DFT results

compound, symmetry, method, result, expt.
monoclinic Rb6I5Br, C2/m, r2SCAN+rVV10, DOS effective mass m_d* of the conduction band 0.35 m₀; conduction-band effective DOS at 300 K 5.1e+18 cm⁻³; energy distance from the lowest conduction band to the next 1.45 eV; hole effective mass 3.0 m₀; valence-band density-of-states effective mass 5.3 m₀; 300 K effective density of valence-band states N_V 3e+20 cm⁻³, -
monoclinic Mg3MnS4, P2/c, DFT (r2SCAN), DOS effective mass m_d* of the conduction band 4.3 m₀; conduction-band effective DOS at 300 K 2.2e+20 cm⁻³; energy separation to the next conduction band of the same spin 0.00 eV; hole effective mass 2.1 m₀; valence-band density-of-states effective mass 4.0 m₀; 300 K effective density of valence-band states N_V 2e+20 cm⁻³, -
triclinic K4PtP2S8, P-1, r2SCAN+rVV10, DOS effective mass m_d* of the conduction band 2.4 m₀; conduction-band effective DOS at 300 K 9.4e+19 cm⁻³; energy distance from the lowest conduction band to the next 0.51 eV; hole effective mass 4.5 m₀; valence-band density-of-states effective mass 6.7 m₀; 300 K effective density of valence-band states N_V 4.3e+20 cm⁻³, -
tetragonal gallium antimonide (GaSb), P4_2/mnm, r2SCAN+rVV10, DOS effective mass m_d* of the conduction band 0.32 m₀; conduction-band effective DOS at 300 K 4.5e+18 cm⁻³; energy distance from the lowest conduction band to the next 0.00 eV; hole effective mass 0.38 m₀; valence-band density-of-states effective mass 0.81 m₀; 300 K effective density of valence-band states N_V 1.8e+19 cm⁻³, GaSb (F-43m): hole mass 0.06 m_e (smallest effective mass)
monoclinic cadmium tetraphosphide (CdP4), P2_1/c, DFT (r2SCAN), DOS effective mass m_d* of the conduction band 0.89 m₀; conduction-band effective DOS at 300 K 2.1e+19 cm⁻³; energy distance from the lowest conduction band to the next 0.35 eV; hole effective mass 0.27 m₀; valence-band density-of-states effective mass 0.30 m₀; 300 K effective density of valence-band states N_V 4.1e+18 cm⁻³, -
orthorhombic Fe3OF5, Cmmm, r2SCAN+U, DOS effective mass m_d* of the conduction band 27 m₀; conduction-band effective DOS at 300 K 3.5e+21 cm⁻³; energy separation to the next conduction band of the same spin 0.00 eV; valence-band density-of-states effective mass 23 m₀; 300 K effective density of valence-band states N_V 2.7e+21 cm⁻³; separation of the two highest valence bands in the VBM spin channel 0.22 eV, -
orthorhombic iodyl disulfate (S2I2O11), Pna2_1, r2SCAN+rVV10, DOS effective mass m_d* of the conduction band 3.8 m₀; conduction-band effective DOS at 300 K 1.9e+20 cm⁻³; energy distance from the lowest conduction band to the next 0.00 eV; hole effective mass 10 m₀; valence-band density-of-states effective mass 9.7 m₀; 300 K effective density of valence-band states N_V 7.6e+20 cm⁻³, -
Rb5AuSb2, R-3m, r2SCAN+rVV10, DOS effective mass m_d* of the conduction band 0.22 m₀; conduction-band effective DOS at 300 K 2.6e+18 cm⁻³; energy distance from the lowest conduction band to the next 1.06 eV; hole effective mass 1.7 m₀; valence-band density-of-states effective mass 4.8 m₀; 300 K effective density of valence-band states N_V 2.6e+20 cm⁻³, -
Ca3V5O12, C2/c, r2SCAN+U, DOS effective mass m_d* of the conduction band 6.7 m₀; conduction-band effective DOS at 300 K 4.3e+20 cm⁻³; energy separation to the next conduction band of the same spin 0.00 eV; separation between E_c↑ and E_c↓ 0.99 eV; hole effective mass 9.3 m₀; valence-band density-of-states effective mass 4.1 m₀, -
triclinic C8H22MnSi2, P-1, r2SCAN+rVV10, DOS effective mass m_d* of the conduction band 6.2 m₀; conduction-band effective DOS at 300 K 3.9e+20 cm⁻³; energy separation to the next conduction band of the same spin 0.08 eV; hole effective mass 13 m₀; valence-band density-of-states effective mass 8.9 m₀; 300 K effective density of valence-band states N_V 6.6e+20 cm⁻³, -
MgMn5Cr(PO4)6, P1, r2SCAN+U, DOS effective mass m_d* of the conduction band 12 m₀; conduction-band effective DOS at 300 K 9.9e+20 cm⁻³; energy separation to the next conduction band of the same spin 0.23 eV; separation between E_c↑ and E_c↓ 0.02 eV; hole effective mass 7.8 m₀; valence-band density-of-states effective mass 6.1 m₀, -
TlMnPdCl6, P1, r2SCAN+U+rVV10, DOS effective mass m_d* of the conduction band 4.1 m₀; conduction-band effective DOS at 300 K 2.1e+20 cm⁻³; energy separation to the next conduction band of the same spin 1.17 eV; separation between E_c↑ and E_c↓ 1.20 eV; hole effective mass 3.9 m₀; valence-band density-of-states effective mass 2.2 m₀, -